Simulation summary

With r2SCAN+rVV10, we obtain for Ca3InAs3 [Pnma] a B0 of 50 GPa.

Calculations on the HfNi3(112) surface [I4/mmm] (NSP calculation) with r²SCAN yield a γ_surf of 2.48 J/m².

Calculations on HgSc2S4 [Fd-3m] with HSE06 yield a theoretical Eg of 1.12 eV.

Calculations on Ni5Be4Si2 [Immm] with r²SCAN yield a volumetric mass density of 5.93 g/cm3, an energy relative to competing phases of 31 meV per atom, a cohesive energy (E_coh) of 4.79 eV per atom and a density of states at the Fermi energy of 0.35 per eV per atom.

With PBEsol, we obtain for SrMgCdP2 [Cm] an atomic volume of 22.9 Å³/atom.

Calculations on Li14MnN5 [Cmmm] with r²SCAN yield a volumetric mass density of 1.68 g/cm3, an energy relative to competing phases of 54 meV per atom and a cohesive energy (E_coh) of 2.90 eV per atom.

With HSE06, we obtain for Rb2BrClF8 [Immm] a theoretical min. direct gap of 5.08 eV and a theoretical electronic band gap Eg with SOC included of 5.08 eV.

With r²SCAN, we obtain for NiAs-type IrSn [P6_3/mmc] a B0 of 173 GPa.